Computed values

| crystal | symmetry | system | functional | remark | highest zone-center phonon [cm⁻¹] |
|---|---|---|---|---|---|
| LaMgNi<sub>2</sub>Ga<sub>2</sub> | P-3m1 | at a pressure of 9 GPa | PET-OMat-S (machine-learned potential) | without LO-TO splitting | 329 |